formula; space group; case; functional; remark; result
a free-standing (110) film of 16 cation layers cut from monoclinic (P21/c) Hf0.5Zr0.5O2; -; Hf and Zr in alternate planes, bare; r2SCAN+rVV10; this method missed its lab check; "Δd_7,8/d_bulk (cation layers counted from the higher-vacuum-level face) -0.2 %; Δd_8,9/d_bulk (cation layers counted from the higher-vacuum-level face) 0.1 %; Δd_9,10/d_bulk (cation layers counted from the higher-vacuum-level face) -0.2 %; Δd_10,11/d_bulk (cation layers counted from the higher-vacuum-level face) 0.3 %; Δd_11,12/d_bulk (cation layers counted from the higher-vacuum-level face) -0.9 %; Δd_12,13/d_bulk (cation layers counted from the higher-vacuum-level face) 1.5 %"
reaction Pt(CH3)2(Cp)* → Pt(CH3)(Cp)* + CH3* on Si-terminated PtSi(011) (axes b < a < c); -; -; optB88-vdW//rev-vdW-DF2; "the same calculation in rev-vdW-DF2 missed its lab check; the barrier may be far too high, as the path may not begin at the reactant's lowest pose"; activation energy from the adsorbed reactant 0.77 eV
amorphous mixed oxide of indium, gallium and zinc in the atomic proportions 5:1:6; -; "Zn atom (bonded to 4 O; 3.24 Å from the defect) at an O vacancy (charge +2; the missing O was bonded to 2 In and 2 Zn; nearest metals Zn at 2.3 Å, In at 2.4 Å, Zn at 2.5 Å, In at 2.6 Å and Zn at 3.0 Å)"; r2SCAN; "not checked against measurements; a learned potential made the glass; without the cell's charged background, about 0.2 eV higher per unit of positive charge; with the core hole its sign may differ"; "ΔEB(Zn 1s, initial state) with respect to the pristine-film Zn average 0.18 eV; initial-state ΔBE(Zn 1s) vs. the same atom without the defect -0.04 eV"
Co solute at the Ir Σ5(210)[001] STGB (fcc); -; solute in place of Ir, solute density per area 3.03 nm⁻²; r2SCAN + Landauer transport; "this method missed its lab check on pure metals' clean boundaries; what a magnetic solute adds depends strongly on the functional; may not be converged"; "solute contribution to the specific grain boundary resistance 0.175 fΩ m²; AR 0.630 fΩ m²; average reflection probability R 56.4 %; areal Landauer conductance 0.8942 ×10¹⁵ S/m²"
In2O3 (Ia-3) with Sn on 1.56% of the In sites (4.8×10²⁰ cm⁻³); -; periodic array of neutral dopants, site beside 6 O, at the undoped r2SCAN lattice, site symmetry -3, no spin-orbit coupling; TASK on r2SCAN geometries; "not checked against measurements; another form is close in energy, and other methods may prefer it"; "carrier group velocity at the Fermi surface divided by that of the pristine host band, corrected for the array's zone folding 1; Bloch character of the unfolded band at the Fermi energy 98 %; tin admixture in the band at the Fermi energy 1.8 %; band weight on replaced host atom (undoped, at FS) 0.9 %"
bare Mo(110); -; "H2 adsorbed on a full inhibitor layer of hexafluoroacetylacetone (enol) (bound by Hhfac → C5HO2F6* + ½ H2; 2.6 per nm²), 1.54 nm² cell"; transition-state theory on r2SCAN+rVV10; this method missed its lab check on layers' densities and losses; "molecular desorption activation energy from the local Arrhenius slope at 250 °C 0.42 eV; log10 of the prefactor of molecular desorption in s⁻¹ at 250 °C 15.2; log10 of the molecular desorption rate constant in s⁻¹ at 150 °C 10.2; log10 of the molecular desorption rate constant in s⁻¹ at 250 °C 11.1; log10 of the molecular desorption rate constant in s⁻¹ at 350 °C 11.8; log10 of the molecular desorption rate constant in s⁻¹ at 450 °C 12.2"
unsupported 8-cation-layer slab model of the (0001) surface of α-Al₂O₃ (corundum, R-3c); -; 1 oxygen per 20 Å² of each face exchanged for 2 chlorine apiece, indices for lattice parameters 4.8, 4.8 and 13.0 Å; r2SCAN+rVV10; not checked against measurements; "⟨d_bond⟩ in cation layer 1 from the surface (both faces averaged) 1.935 Å; ⟨d_bond⟩ in cation layer 2 from the surface (both faces averaged) 1.896 Å; ⟨d_bond⟩ in cation layer 3 from the surface (both faces averaged) 1.897 Å; ⟨d_bond⟩ in cation layer 4 from the surface (both faces averaged) 1.898 Å"
monoclinic HfO2; P21/c; Sn on Hf's site, in its lowest form at each charge; HSE06; not checked against measurements; "defect level E(0/-2) − Ev, hydrostatic strain with ΔV/V₀ = -1.5% 4.690 eV; defect level E(0/-2) − Ev, hydrostatic strain with ΔV/V₀ = +1.5% 4.397 eV; ε(0/-2) − E_VBM at +2% biaxial (001) strain 4.227 eV; thermodynamic transition level ε(0/-2) relative to the valence band maximum, uniaxial stress along [100] giving -1% strain 4.620 eV; thermodynamic transition level ε(0/-2) relative to the valence band maximum, uniaxial stress along [100] giving +1% strain 4.453 eV"
gas-phase reaction Ru(EtCp)Et(CO)2 + NH3 → RuEt(NH2)(CO)2 + EtCpH; -; -; transition-state theory on ωB97M-V//PBE0-D3(BJ); "not checked against measurements; the saddle lies below the separated products; the barrier from the reactants' complex may be much higher"; "log10 of the reaction frequency per molecule (s⁻¹) in 100 Pa of co-reactant at 200 °C -16.4; log10 of the reaction frequency per molecule (s⁻¹) in 100 Pa of co-reactant at 300 °C -13.2; log10 of the reaction frequency per molecule (s⁻¹) in 100 Pa of co-reactant at 400 °C -10.9"
the reaction Ta(CH3O)3(NH2)* → Ta(CH3O)3(NH)* + H* on N-terminated ε-TaN(10-11); -; -; r2SCAN+rVV10//rev-vdW-DF2; "the same calculation in rev-vdW-DF2 missed its lab check; a stray imaginary mode, so a lower structure may lie near"; activation energy from the adsorbed reactant 1.10 eV
addition reaction CrO₂Cl₂ + NH₃ → CrO(NH₂)(OH)Cl₂ in the gas phase; -; -; ωB97M-V//ωB97X-D3(BJ); -; "transmission coefficient κ (Eckart tunneling, highest TS, 100 °C) 2.2; transmission coefficient κ (Eckart tunneling, highest TS, 200 °C) 1.6; transmission coefficient κ (Eckart tunneling, highest TS, 300 °C) 1.4; transmission coefficient κ (Eckart tunneling, highest TS, 400 °C) 1.3"
amorphous ternary oxide containing indium and zinc in a mole ratio of 5 to 1; -; In atom (bonded to 5 O at 2.07 to 2.28 Å), quenched sample no. 2, free of defects; r2SCAN; "such values missed their lab check, which had only other elements; a learned potential made the glass"; "¹¹⁵In quadrupolar coupling constant C_Q 88 MHz; quadrupolar asymmetry parameter ηQ 0.56"